Relaxed structures from a DFT study of an O vacancy holding one H in amorphous Sn-Zn oxide (Sn:Zn = 1:1)

They can include metastable forms and reference structures, such as a clean host or a free molecule. Learned potentials proposed many of the starting structures, and made any amorphous part.

A periodic cell (HO92Sn31Zn31, charge +1), relaxed in r2SCAN:
155
Lattice="12.4516 0 0 0 12.4516 0 0 0 12.4516" pbc="T T T"
Sn 3.896 3.183 0.024
O 7.216 4.798 0.091
O 4.692 7.123 0.071
O 2.029 3.89 0.341
Zn 8.946 7.685 0.315
Zn 5.586 8.959 0.399
Sn 4.04 11.913 0.409
Zn 2.158 9.656 0.492
O 9.391 3.227 0.712
O 10.224 6.196 0.732
Zn 11.991 8.489 0.727
O 10.204 9.087 0.726
O 6.051 11.315 0.671
O 3.658 1.399 0.922
Sn 5.936 5.925 1.158
O 7.146 7.703 1.176
O 11.964 4.377 1.327
O 0.725 0.718 1.442
O 0.555 6.8 1.378
O 7.221 1.595 1.484
Sn 0.681 2.747 1.474
O 4.625 4.327 1.593
Sn 7.666 11.955 1.685
O 9.648 12.166 2.06
O 8.107 10.027 2.302
O 12.212 10.232 2.314
O 5.32 9.366 2.355
Sn 10.175 10.197 2.414
O 3.571 11.578 2.356
Zn 8.908 3.927 2.458
Sn 11.428 6.041 2.529
O 2.288 9.015 2.459
Zn 2.006 7.111 2.576
Zn 3.16 0.956 2.891
Zn 0.247 12.005 2.894
O 2.182 2.838 2.968
O 7.015 4.107 2.989
O 5.847 6.633 3.038
Sn 6.958 8.543 3.101
Zn 10.3 1.182 3.232
O 11.865 2.458 3.152
O 11.219 7.899 3.23
O 2.896 5.709 3.441
O 4.785 2.072 3.548
Sn 6.805 2.064 3.47
O 9.945 5.074 3.461
Sn 3.8 9.897 3.494
O 6.983 0.031 3.557
Sn 3.844 3.916 3.583
Zn 0.376 9.003 3.848
O 8.848 2.304 3.94
O 1.569 0.359 4.127
O 8.134 7.281 4.169
O 11.258 12.35 4.236
Zn 0.923 2.167 4.418
Zn 11.198 3.881 4.408
O 12.365 5.438 4.378
O 9.862 9.882 4.398
Sn 6.854 5.611 4.459
O 4.43 8.319 4.706
Zn 9.915 7.915 4.75
O 1.533 7.663 4.906
O 6.691 9.639 4.914
O 4.921 5.103 4.954
O 3.301 10.903 5.141
Sn 3.382 6.645 5.173
Zn 7.173 11.51 5.231
H 8.096 4.732 5.346
O 0.145 10.22 5.411
O 6.701 2.422 5.499
O 3.494 3.017 5.533
Sn 10.705 11.178 5.718
Zn 4.793 1.655 5.839
O 10.639 2.78 5.909
Sn 1.402 11.84 5.869
Sn 8.626 2.723 6.032
O 0.879 2.958 6.105
Sn 0.3 6.476 6.14
O 11.03 7.51 6.28
O 2.121 5.5 6.368
O 6.661 6.617 6.437
Sn 5.874 8.569 6.394
O 8.783 11.746 6.379
O 5.666 12.388 6.428
O 2.836 0.584 6.766
O 12.109 12.37 6.883
O 4.165 7.236 6.956
Sn 2.546 3.69 7.125
Sn 3.983 11.426 7.091
Zn 8.289 5.946 7.266
Sn 11.914 3.264 7.441
O 8.948 4.212 7.429
Zn 0.124 9.498 7.369
O 10.499 9.938 7.396
O 1.964 10.493 7.377
O 4.679 9.656 7.548
O 11.82 5.236 7.592
Zn 2.929 8.571 7.705
O 8.284 1.727 7.764
Zn 5.279 5.904 7.791
O 1.082 7.787 7.798
O 7.345 9.246 7.767
Zn 6.608 0.809 7.992
Zn 10.419 8.012 8.127
O 4.157 4.404 8.211
Sn 8.786 10.866 8.239
O 5.067 1.77 8.602
O 1.232 3.327 8.61
O 8.811 7.057 8.625
Zn 11.66 0.507 8.697
O 10.872 2.423 8.894
O 3.556 11.507 9.135
Sn 8.895 3.081 9.161
Zn 1.579 11.305 9.209
O 7.215 11.83 9.157
O 10.108 12.021 9.306
O 0.216 9.912 9.442
O 7.03 4.079 9.489
Zn 11.275 5.606 9.472
O 5.693 6.935 9.455
Sn 7.49 8.307 9.606
Sn 5.104 3.41 9.727
O 11.491 7.477 9.733
O 3.116 8.453 9.747
Zn 3.762 0.832 9.816
O 0.782 0.473 9.872
O 9.071 9.645 9.855
Sn 0.96 8.037 9.989
Zn 4.184 10.032 10.264
O 9.607 4.633 10.391
Zn 10.94 10.347 10.356
Zn 1.168 3.11 10.539
O 3.215 2.528 10.591
Zn 7.697 5.494 10.663
O 2.024 6.376 10.743
Sn 4.021 6.75 10.66
O 6.178 9.554 10.718
O 8.575 1.956 10.818
O 12.238 4.8 11.012
Zn 9.72 0.321 11.11
O 4.472 4.814 11.085
Sn 6.714 11.473 11.067
O 4.955 12.392 11.102
O 7.943 7.252 11.194
O 5.711 2.576 11.591
O 11.238 11.719 11.77
Sn 0.482 0.249 11.899
O 0.057 2.243 11.936
O 0.875 8.749 11.881
O 2.115 11.576 12.082
O 8.282 11.992 12.118
Sn 10.647 4.489 12.197
O 3.963 9.904 12.247
Zn 1.127 5.606 12.313
Sn 7.546 2.782 12.357

A periodic cell (HO92Sn31Zn31, charge +1), relaxed in HSE06:
155
Lattice="12.4516 0 0 0 12.4516 0 0 0 12.4516" pbc="T T T"
Sn 3.899 3.177 0.029
O 7.197 4.801 0.099
O 4.692 7.113 0.065
Zn 8.941 7.683 0.321
O 2.045 3.878 0.372
Zn 5.571 8.956 0.41
Sn 4.047 11.91 0.415
Zn 2.149 9.667 0.478
O 9.378 3.257 0.697
O 10.241 6.196 0.733
O 6.054 11.327 0.68
Zn 11.983 8.473 0.757
O 10.193 9.084 0.763
O 3.685 1.393 0.92
Sn 5.927 5.929 1.157
O 7.136 7.704 1.18
O 11.957 4.351 1.324
O 0.714 0.72 1.443
O 0.565 6.769 1.377
O 7.238 1.614 1.487
Sn 0.69 2.738 1.475
O 4.624 4.331 1.59
Sn 7.659 11.967 1.69
O 9.633 12.171 2.062
O 8.096 10.047 2.323
O 12.191 10.239 2.325
O 5.316 9.361 2.368
Sn 10.164 10.22 2.416
O 3.584 11.571 2.354
Zn 8.899 3.949 2.452
Sn 11.452 6.019 2.526
O 2.291 9.012 2.46
Zn 2.017 7.106 2.565
Zn 3.175 0.953 2.89
Zn 0.234 12.014 2.904
O 2.197 2.831 2.965
O 7.015 4.109 3.002
O 5.85 6.629 3.026
Sn 6.958 8.547 3.096
Zn 10.295 1.186 3.249
O 11.882 2.451 3.155
O 11.248 7.867 3.221
O 9.964 5.074 3.446
O 2.897 5.703 3.449
Sn 6.816 2.08 3.473
Sn 3.792 9.889 3.491
O 6.994 0.055 3.557
O 4.8 2.094 3.555
Sn 3.846 3.918 3.579
Zn 0.363 9.001 3.852
O 8.848 2.317 3.958
O 1.563 0.347 4.138
O 8.117 7.285 4.159
O 11.231 12.337 4.246
Zn 0.946 2.165 4.419
Zn 11.2 3.875 4.399
O 12.367 5.434 4.384
O 9.887 9.866 4.387
Sn 6.838 5.62 4.455
Zn 9.927 7.895 4.721
O 4.417 8.312 4.698
O 4.914 5.109 4.936
O 1.532 7.652 4.912
O 6.68 9.63 4.914
O 3.3 10.895 5.13
Sn 3.373 6.647 5.168
Zn 7.162 11.508 5.229
H 8.086 4.77 5.343
O 0.147 10.222 5.411
O 6.717 2.433 5.496
O 3.494 3.027 5.541
Sn 10.707 11.157 5.721
Zn 4.814 1.682 5.847
O 10.627 2.807 5.92
Sn 1.396 11.83 5.869
Sn 8.626 2.726 6.042
O 0.874 2.97 6.102
Sn 0.3 6.477 6.135
O 11.029 7.49 6.273
O 2.118 5.508 6.368
O 6.636 6.632 6.427
Sn 5.862 8.568 6.386
O 8.786 11.709 6.384
O 5.656 12.396 6.439
O 2.822 0.564 6.757
O 4.152 7.242 6.94
O 12.109 12.348 6.878
Sn 2.538 3.706 7.114
Sn 3.976 11.425 7.072
Zn 8.265 5.956 7.256
Sn 11.915 3.275 7.43
O 8.909 4.212 7.425
Zn 0.133 9.5 7.375
O 10.504 9.93 7.396
O 1.966 10.496 7.369
O 4.67 9.661 7.515
O 11.833 5.234 7.589
Zn 2.923 8.572 7.711
O 8.289 1.734 7.765
Zn 5.246 5.918 7.798
O 1.078 7.788 7.805
O 7.321 9.244 7.777
Zn 6.62 0.796 8.008
Zn 10.416 7.995 8.124
O 4.152 4.388 8.207
Sn 8.787 10.85 8.239
O 5.097 1.785 8.624
O 1.234 3.321 8.589
O 8.79 7.063 8.616
Zn 11.649 0.51 8.687
O 10.864 2.434 8.864
O 3.569 11.509 9.117
Sn 8.889 3.09 9.159
Zn 1.59 11.324 9.193
O 7.236 11.821 9.175
O 10.103 12.01 9.299
O 0.235 9.915 9.447
O 7.027 4.078 9.507
Zn 11.314 5.599 9.481
O 5.667 6.939 9.463
Sn 7.49 8.311 9.603
Sn 5.104 3.423 9.734
O 11.512 7.473 9.724
Zn 3.809 0.829 9.814
O 3.114 8.452 9.757
O 9.073 9.635 9.84
O 0.77 0.47 9.88
Sn 0.962 8.05 9.997
Zn 4.189 10.034 10.26
Zn 10.953 10.362 10.34
O 9.611 4.626 10.393
Zn 1.19 3.038 10.508
O 3.231 2.52 10.601
Zn 7.714 5.497 10.671
Sn 4.014 6.75 10.666
O 6.187 9.559 10.716
O 8.571 1.978 10.819
O 2.025 6.398 10.751
O 12.229 4.78 11.025
Zn 9.704 0.317 11.101
O 4.447 4.813 11.075
Sn 6.717 11.462 11.074
O 4.965 12.369 11.11
O 7.939 7.263 11.186
O 5.71 2.596 11.598
O 11.242 11.734 11.76
Sn 0.484 0.243 11.905
O 0.101 2.228 11.937
O 0.853 8.751 11.887
O 2.12 11.593 12.098
O 8.266 12.002 12.121
Sn 10.644 4.501 12.199
O 3.964 9.915 12.248
Zn 1.134 5.574 12.301
Sn 7.543 2.792 12.354

A periodic cell (HO92Sn31Zn31, net moment 1 μB), relaxed in r2SCAN:
155
Lattice="12.4516 0 0 0 12.4516 0 0 0 12.4516" pbc="T T T"
Sn 3.868 3.176 0.03
O 7.187 4.796 0.084
O 4.674 7.1 0.076
O 1.997 3.889 0.32
Zn 8.923 7.689 0.333
Zn 5.58 8.931 0.37
Sn 4.033 11.913 0.416
Zn 2.175 9.642 0.504
O 9.384 3.214 0.674
O 10.182 6.188 0.742
Zn 11.996 8.575 0.737
O 6.047 11.346 0.673
O 10.181 9.062 0.806
O 3.627 1.395 0.924
O 7.104 7.713 1.144
Sn 5.913 5.913 1.173
O 11.953 4.398 1.312
O 0.679 0.718 1.438
O 0.51 6.838 1.404
O 7.232 1.603 1.479
Sn 0.647 2.75 1.469
O 4.609 4.303 1.598
Sn 7.671 11.965 1.682
O 9.646 12.146 2.075
O 5.281 9.374 2.331
O 8.078 10.043 2.322
O 12.18 10.21 2.334
Zn 8.896 3.885 2.42
O 3.546 11.58 2.355
Sn 11.377 6.063 2.529
O 2.271 9.018 2.458
Sn 10.139 10.165 2.496
Zn 1.938 7.12 2.654
Zn 3.127 0.956 2.892
Zn 0.219 11.996 2.896
O 2.157 2.852 2.956
O 7.019 4.083 2.977
O 5.816 6.611 3.036
Sn 6.909 8.551 3.079
Zn 10.284 1.179 3.238
O 11.837 2.474 3.157
O 11.184 7.881 3.33
O 9.919 5.033 3.423
O 2.88 5.702 3.442
O 6.962 0.033 3.548
O 4.761 2.06 3.546
Sn 6.785 2.06 3.471
Sn 3.777 9.895 3.496
Sn 3.834 3.916 3.585
Zn 0.337 8.996 3.894
O 8.832 2.29 3.958
O 1.534 0.394 4.119
O 8.118 7.322 4.06
O 11.217 12.326 4.228
Zn 0.906 2.214 4.417
Zn 11.153 3.898 4.426
O 12.321 5.455 4.41
Sn 6.902 5.618 4.47
O 9.848 9.835 4.48
O 4.426 8.329 4.71
O 4.915 5.096 4.949
O 1.575 7.655 4.895
Zn 9.924 7.853 4.9
O 6.667 9.654 4.907
O 3.294 10.94 5.117
Sn 3.434 6.628 5.17
Zn 7.153 11.514 5.227
O 0.153 10.288 5.376
O 6.671 2.418 5.497
O 3.476 3.011 5.527
H 9.645 6.322 5.684
Zn 4.748 1.619 5.82
Sn 10.692 11.189 5.751
O 10.614 2.815 5.937
Sn 1.379 11.889 5.87
Sn 8.595 2.693 6.048
O 0.88 2.962 6.127
Sn 0.358 6.464 6.151
O 2.147 5.488 6.36
O 6.743 6.626 6.438
O 11.437 7.883 6.411
Sn 5.907 8.545 6.387
O 8.753 11.801 6.363
O 5.641 12.372 6.43
O 2.846 0.598 6.761
Zn 8.692 6.138 6.943
O 12.087 12.435 6.869
O 4.257 7.17 6.955
Sn 2.566 3.689 7.14
Sn 3.952 11.393 7.075
Zn 0.22 9.356 7.246
O 1.941 10.517 7.336
Sn 11.911 3.301 7.449
O 8.73 4.233 7.372
O 10.432 10.018 7.431
O 4.67 9.627 7.523
O 11.754 5.278 7.563
O 8.266 1.703 7.781
Zn 5.44 5.844 7.773
Zn 3.05 8.469 7.783
O 7.34 9.271 7.77
O 1.263 7.718 7.907
Zn 6.568 0.816 7.984
O 4.18 4.415 8.212
Zn 10.451 8.13 8.203
Sn 8.748 10.915 8.235
O 5.02 1.752 8.603
O 1.225 3.39 8.624
O 8.872 7.062 8.574
Zn 11.636 0.55 8.686
O 10.84 2.474 8.883
Sn 8.841 3.127 9.128
O 3.526 11.483 9.119
Zn 1.538 11.289 9.155
O 7.179 11.845 9.164
O 10.083 12.069 9.3
O 0.208 9.881 9.379
O 6.981 4.048 9.541
Zn 11.187 5.65 9.465
O 5.744 6.875 9.484
Sn 7.539 8.288 9.575
Sn 5.064 3.383 9.737
Zn 3.717 0.806 9.811
O 11.51 7.49 9.768
O 3.186 8.442 9.811
O 9.074 9.673 9.847
O 0.77 0.461 9.851
Sn 0.984 8.032 9.996
Zn 4.2 10.054 10.28
Zn 10.958 10.388 10.282
O 9.574 4.659 10.371
O 3.186 2.511 10.591
Zn 1.151 3.178 10.564
Zn 7.619 5.513 10.648
Sn 4.036 6.724 10.663
O 6.2 9.54 10.72
O 8.559 1.975 10.791
O 2.029 6.379 10.785
O 12.212 4.826 11.001
Zn 9.712 0.348 11.103
O 4.448 4.786 11.099
Sn 6.709 11.463 11.076
O 4.928 12.355 11.084
O 8.005 7.25 11.168
O 5.676 2.543 11.603
O 11.235 11.721 11.74
Sn 0.479 0.251 11.883
O 0.04 2.244 11.923
O 0.876 8.78 11.878
O 2.109 11.579 12.088
O 8.28 12.007 12.112
Sn 10.622 4.504 12.179
Sn 7.524 2.781 12.33
Zn 1.091 5.633 12.342
O 3.97 9.909 12.259

A periodic cell (HO92Sn31Zn31, net moment 1 μB), relaxed in HSE06:
155
Lattice="12.4516 0 0 0 12.4516 0 0 0 12.4516" pbc="T T T"
Sn 3.872 3.171 0.031
O 7.171 4.796 0.093
O 4.684 7.088 0.073
O 2.011 3.874 0.344
Zn 8.921 7.686 0.338
Zn 5.568 8.926 0.383
Sn 4.04 11.912 0.421
Zn 2.173 9.65 0.493
O 9.371 3.244 0.658
O 10.201 6.184 0.735
O 6.048 11.362 0.68
Zn 11.993 8.57 0.77
O 10.171 9.059 0.844
O 3.655 1.391 0.919
Sn 5.907 5.912 1.175
O 7.098 7.71 1.154
O 11.949 4.371 1.305
O 0.673 0.717 1.435
O 0.519 6.81 1.407
O 7.244 1.622 1.48
Sn 0.655 2.739 1.467
O 4.603 4.309 1.591
Sn 7.66 11.98 1.687
O 9.627 12.156 2.074
O 5.281 9.373 2.345
O 8.066 10.065 2.34
O 12.157 10.213 2.346
Zn 8.878 3.913 2.409
O 3.561 11.577 2.354
Sn 11.396 6.043 2.518
O 2.277 9.019 2.456
Sn 10.125 10.196 2.495
Zn 1.936 7.121 2.661
Zn 3.14 0.954 2.889
O 2.171 2.844 2.949
Zn 0.206 12.004 2.903
O 7.012 4.085 2.979
O 5.812 6.606 3.025
Sn 6.909 8.557 3.075
O 11.851 2.463 3.155
Zn 10.273 1.184 3.26
O 11.21 7.842 3.328
O 9.936 5.035 3.401
O 2.877 5.694 3.449
O 6.969 0.058 3.547
Sn 6.791 2.076 3.474
Sn 3.77 9.889 3.492
O 4.771 2.084 3.551
Sn 3.833 3.92 3.58
Zn 0.308 8.996 3.908
O 8.826 2.307 3.974
O 1.526 0.382 4.129
O 8.091 7.321 4.053
O 11.184 12.303 4.229
Zn 0.928 2.212 4.412
Zn 11.147 3.887 4.408
O 12.325 5.44 4.404
Sn 6.883 5.626 4.464
O 9.873 9.82 4.463
O 4.415 8.323 4.7
O 4.902 5.102 4.933
O 1.574 7.639 4.888
Zn 9.924 7.833 4.868
O 6.658 9.646 4.908
O 3.289 10.928 5.106
Sn 3.43 6.63 5.163
Zn 7.138 11.515 5.227
O 0.15 10.291 5.382
O 6.679 2.423 5.493
O 3.47 3.025 5.535
H 9.647 6.329 5.7
Zn 4.755 1.64 5.832
Sn 10.689 11.168 5.754
O 10.595 2.841 5.941
Sn 1.368 11.887 5.872
Sn 8.586 2.716 6.053
O 0.87 2.985 6.114
Sn 0.353 6.45 6.124
O 2.144 5.505 6.364
O 6.721 6.643 6.429
O 11.463 7.869 6.419
Sn 5.899 8.546 6.38
O 8.751 11.764 6.37
O 5.627 12.375 6.441
O 2.839 0.583 6.743
Zn 8.658 6.145 6.949
O 4.251 7.173 6.936
O 12.08 12.429 6.855
Sn 2.554 3.71 7.128
Sn 3.939 11.39 7.055
Zn 0.244 9.339 7.246
O 1.936 10.534 7.328
Sn 11.907 3.305 7.43
O 8.712 4.236 7.378
O 10.43 10.008 7.429
O 4.659 9.63 7.491
O 11.776 5.271 7.554
O 8.266 1.721 7.774
Zn 5.415 5.858 7.78
Zn 3.066 8.455 7.807
O 7.313 9.271 7.785
O 1.28 7.727 7.94
Zn 6.581 0.801 7.995
O 4.174 4.397 8.205
Zn 10.459 8.112 8.205
Sn 8.75 10.897 8.236
O 5.053 1.767 8.624
O 1.225 3.372 8.598
O 8.854 7.081 8.572
Zn 11.626 0.549 8.676
O 10.834 2.483 8.854
Sn 8.838 3.132 9.126
Zn 1.546 11.3 9.147
O 3.539 11.485 9.101
O 7.203 11.841 9.181
O 10.078 12.059 9.294
O 0.223 9.881 9.39
Zn 11.241 5.634 9.469
O 5.72 6.88 9.49
O 6.983 4.048 9.556
Sn 7.54 8.295 9.576
Sn 5.066 3.396 9.741
Zn 3.762 0.804 9.806
O 11.532 7.478 9.764
O 3.2 8.442 9.835
O 9.072 9.669 9.84
O 0.754 0.452 9.857
Sn 0.988 8.043 10.007
Zn 4.208 10.063 10.281
Zn 10.97 10.402 10.271
O 9.585 4.649 10.37
Zn 1.167 3.125 10.536
O 3.201 2.507 10.599
Zn 7.643 5.514 10.655
Sn 4.035 6.726 10.673
O 6.211 9.548 10.723
O 8.557 1.995 10.792
O 2.036 6.402 10.799
O 12.213 4.801 11.012
Zn 9.697 0.34 11.095
O 4.426 4.786 11.088
Sn 6.713 11.457 11.081
O 4.937 12.333 11.09
O 7.994 7.261 11.165
O 5.678 2.563 11.607
O 11.239 11.735 11.734
Sn 0.482 0.245 11.885
O 0.079 2.228 11.924
O 0.859 8.781 11.888
O 2.116 11.597 12.1
O 8.262 12.021 12.117
Sn 10.623 4.51 12.177
Sn 7.521 2.789 12.327
Zn 1.103 5.606 12.334
O 3.973 9.922 12.264

A periodic cell (HO92Sn31Zn31, charge -1), relaxed in r2SCAN:
155
Lattice="12.4516 0 0 0 12.4516 0 0 0 12.4516" pbc="T T T"
Sn 3.845 3.147 0.007
O 7.141 4.764 0.037
O 4.733 7.015 0.15
O 1.97 3.851 0.283
Zn 8.91 7.684 0.355
Zn 5.588 8.862 0.428
Sn 4.068 11.871 0.421
Zn 2.189 9.628 0.542
O 9.368 3.204 0.649
O 10.191 6.206 0.714
Zn 11.992 8.581 0.707
O 6.08 11.275 0.657
O 10.182 9.057 0.803
O 3.625 1.356 0.893
O 7.125 7.633 1.21
O 11.946 4.411 1.281
Sn 5.96 5.802 1.304
O 0.705 0.709 1.437
O 7.192 1.545 1.43
Sn 0.614 2.745 1.446
O 0.51 6.848 1.408
O 4.546 4.274 1.59
Sn 7.683 11.914 1.683
O 9.646 12.104 2.11
O 8.086 9.983 2.344
O 12.177 10.231 2.342
Zn 8.876 3.854 2.412
O 5.304 9.326 2.373
O 3.577 11.557 2.358
Sn 11.356 6.092 2.497
O 2.273 9.012 2.483
Sn 10.142 10.119 2.519
Zn 1.899 7.107 2.712
Zn 3.087 0.942 2.845
O 6.95 4.093 2.819
O 2.123 2.864 2.922
Zn 0.164 12.031 2.906
O 11.805 2.465 3.124
Sn 6.926 8.482 3.138
O 5.868 6.563 3.153
Zn 10.2 1.182 3.3
O 11.174 7.913 3.321
Sn 6.743 2.033 3.409
O 9.901 5.058 3.369
O 2.912 5.701 3.441
O 4.712 2.031 3.492
Sn 3.792 9.877 3.515
O 6.948 12.449 3.522
Sn 3.817 3.89 3.585
O 8.761 2.35 3.841
Zn 0.354 9.027 3.892
O 1.529 0.415 4.105
O 8.149 7.285 4.127
O 11.209 12.38 4.267
Zn 0.888 2.237 4.386
Zn 11.135 3.91 4.364
O 12.313 5.474 4.362
O 9.87 9.85 4.513
Sn 7.008 5.487 4.556
O 4.431 8.325 4.753
O 1.6 7.644 4.87
Zn 9.934 7.872 4.913
O 6.695 9.631 4.938
O 4.929 5.032 4.971
O 3.295 10.942 5.115
Sn 3.497 6.587 5.173
Zn 7.154 11.521 5.228
O 6.574 2.312 5.421
O 0.17 10.333 5.359
O 3.391 2.977 5.487
Zn 4.7 1.582 5.787
H 9.754 6.407 5.766
Sn 10.701 11.216 5.78
O 10.47 2.945 5.883
Sn 1.387 11.937 5.864
Sn 8.403 3.151 5.96
O 0.792 3.003 6.085
Sn 0.375 6.456 6.105
O 2.154 5.487 6.345
O 11.546 7.943 6.414
Sn 5.944 8.518 6.415
O 8.748 11.79 6.382
O 5.641 12.315 6.43
O 6.792 6.627 6.514
O 2.892 0.608 6.746
O 12.101 0.024 6.872
Zn 8.743 6.278 6.991
O 4.314 7.102 6.968
Sn 2.511 3.667 7.118
Sn 3.956 11.361 7.079
Zn 0.341 9.352 7.213
O 1.931 10.585 7.33
Sn 11.796 3.351 7.384
O 8.901 4.423 7.532
O 4.66 9.581 7.524
O 10.442 10.044 7.462
O 8.166 1.942 7.633
O 11.787 5.33 7.553
Zn 5.481 5.793 7.831
O 7.343 9.288 7.81
Zn 6.612 0.862 7.884
Zn 3.141 8.358 7.854
O 1.338 7.728 7.951
O 4.154 4.365 8.175
Zn 10.571 8.18 8.192
Sn 8.751 10.938 8.246
O 5.03 1.701 8.6
O 1.162 3.359 8.582
O 8.977 7.179 8.622
Zn 11.659 0.603 8.687
O 10.823 2.489 8.866
Sn 8.82 3.159 9.113
O 3.538 11.441 9.126
O 7.201 11.916 9.149
Zn 1.548 11.294 9.165
O 10.101 12.112 9.286
O 0.231 9.88 9.386
O 6.92 4.071 9.483
Zn 11.123 5.674 9.458
O 5.763 6.819 9.551
Sn 7.598 8.325 9.612
Sn 5.031 3.343 9.708
Zn 3.747 0.764 9.813
O 11.55 7.494 9.783
O 0.786 0.464 9.86
O 3.242 8.409 9.868
O 9.048 9.774 9.923
Sn 1.017 8.032 10.018
Zn 4.229 10.039 10.309
Zn 10.979 10.419 10.26
O 9.528 4.682 10.388
Zn 1.105 3.136 10.518
O 3.163 2.462 10.569
Zn 7.484 5.535 10.645
Sn 4.058 6.694 10.747
O 6.22 9.539 10.712
O 8.538 1.979 10.756
O 2.038 6.387 10.842
O 12.184 4.812 10.976
Zn 9.724 0.367 11.091
O 4.395 4.734 11.076
Sn 6.753 11.455 11.054
O 4.947 12.302 11.086
O 8.01 7.246 11.184
O 5.659 2.516 11.578
O 11.246 11.726 11.734
Sn 0.503 0.231 11.889
O 0.011 2.213 11.911
O 0.891 8.805 11.887
O 2.134 11.552 12.091
O 8.3 12.024 12.113
Sn 10.589 4.509 12.157
Sn 7.508 2.758 12.314
Zn 1.059 5.597 12.343
O 3.989 9.857 12.291

A periodic cell (HO92Sn31Zn31, charge -1), relaxed in HSE06:
155
Lattice="12.4516 0 0 0 12.4516 0 0 0 12.4516" pbc="T T T"
Sn 3.846 3.141 0.015
O 7.113 4.769 0.042
O 4.738 6.999 0.16
O 1.981 3.836 0.312
Zn 8.909 7.672 0.36
Zn 5.574 8.851 0.446
Sn 4.073 11.872 0.427
Zn 2.193 9.636 0.53
O 9.349 3.236 0.629
O 10.21 6.201 0.702
O 6.078 11.301 0.664
Zn 11.994 8.58 0.759
O 10.171 9.047 0.848
O 3.653 1.352 0.894
O 7.12 7.631 1.219
O 11.931 4.378 1.27
Sn 5.95 5.797 1.318
O 0.702 0.708 1.433
O 7.201 1.571 1.43
Sn 0.619 2.734 1.443
O 0.519 6.814 1.408
O 4.54 4.275 1.596
Sn 7.665 11.938 1.685
O 9.623 12.122 2.094
O 12.152 10.23 2.347
Zn 8.858 3.869 2.403
O 5.304 9.325 2.389
O 8.07 10.013 2.362
O 3.583 11.55 2.356
Sn 11.372 6.062 2.476
O 2.277 9.011 2.482
Sn 10.122 10.165 2.51
Zn 1.901 7.104 2.714
Zn 3.099 0.939 2.844
O 6.938 4.096 2.821
O 2.132 2.856 2.918
Zn 0.158 12.034 2.909
O 11.814 2.45 3.12
Sn 6.928 8.488 3.133
O 5.873 6.561 3.15
Zn 10.187 1.185 3.311
O 9.909 5.062 3.344
O 11.214 7.857 3.324
Sn 6.744 2.053 3.411
O 6.956 0.027 3.521
O 4.717 2.049 3.507
O 2.911 5.693 3.454
Sn 3.784 9.868 3.511
Sn 3.813 3.893 3.588
O 8.756 2.37 3.847
Zn 0.324 9.023 3.902
O 1.521 0.407 4.113
O 8.127 7.283 4.12
Zn 11.109 3.888 4.338
O 12.319 5.431 4.34
O 11.172 12.346 4.253
Zn 0.905 2.239 4.381
O 9.903 9.831 4.489
Sn 6.995 5.49 4.557
O 4.418 8.32 4.747
O 1.595 7.621 4.859
Zn 9.927 7.851 4.862
O 6.691 9.621 4.939
O 4.918 5.041 4.959
O 3.294 10.929 5.106
Sn 3.493 6.591 5.172
Zn 7.14 11.524 5.228
O 6.58 2.326 5.417
O 0.176 10.337 5.359
O 3.384 2.998 5.499
Zn 4.698 1.596 5.793
H 9.767 6.426 5.782
Sn 10.708 11.191 5.777
O 10.444 2.974 5.889
Sn 1.383 11.938 5.864
Sn 8.387 3.161 5.966
Sn 0.356 6.42 6.047
O 0.781 3.022 6.075
O 2.143 5.508 6.353
O 11.596 7.928 6.42
Sn 5.941 8.521 6.411
O 8.757 11.762 6.378
O 5.634 12.317 6.441
O 6.774 6.646 6.509
O 2.898 0.596 6.721
O 12.097 0.025 6.847
Zn 8.714 6.287 6.995
O 4.314 7.103 6.955
Sn 2.497 3.692 7.112
Sn 3.949 11.357 7.06
Zn 0.402 9.32 7.197
O 1.929 10.611 7.321
Sn 11.789 3.352 7.365
O 8.849 4.429 7.528
O 11.796 5.319 7.528
O 4.659 9.585 7.497
O 10.442 10.038 7.452
O 8.159 1.959 7.636
Zn 5.459 5.801 7.84
O 7.328 9.294 7.825
Zn 6.617 0.855 7.904
Zn 3.182 8.335 7.908
O 1.377 7.752 8.015
O 4.14 4.349 8.177
Zn 10.602 8.172 8.185
Sn 8.763 10.935 8.241
O 5.046 1.714 8.62
O 1.158 3.346 8.558
O 8.981 7.21 8.608
Zn 11.655 0.605 8.67
O 10.811 2.499 8.833
Sn 8.809 3.176 9.112
O 3.549 11.438 9.106
Zn 1.557 11.299 9.161
O 7.228 11.912 9.162
O 10.103 12.112 9.277
O 0.246 9.885 9.407
O 6.909 4.059 9.507
Zn 11.165 5.663 9.46
O 5.741 6.782 9.578
Sn 7.635 8.35 9.614
Sn 5.019 3.349 9.718
Zn 3.777 0.758 9.809
O 11.574 7.484 9.778
O 0.776 0.459 9.863
O 3.276 8.405 9.913
O 9.066 9.786 9.915
Sn 1.021 8.047 10.039
Zn 4.25 10.048 10.315
Zn 10.999 10.441 10.255
O 9.54 4.679 10.377
Zn 1.119 3.088 10.493
O 3.17 2.452 10.582
Zn 7.43 5.556 10.647
O 6.247 9.548 10.712
O 8.533 2.003 10.756
Sn 4.053 6.685 10.769
O 2.042 6.41 10.861
O 12.183 4.787 10.982
Zn 9.71 0.367 11.081
O 4.364 4.723 11.08
Sn 6.757 11.453 11.057
O 4.952 12.276 11.087
O 8.01 7.258 11.173
O 5.653 2.528 11.585
O 11.25 11.747 11.732
Sn 0.508 0.228 11.889
O 0.047 2.199 11.912
O 0.874 8.807 11.905
Sn 10.583 4.513 12.145
O 2.142 11.571 12.096
O 8.282 12.039 12.113
Sn 7.499 2.772 12.306
Zn 1.066 5.57 12.333
O 3.998 9.871 12.301
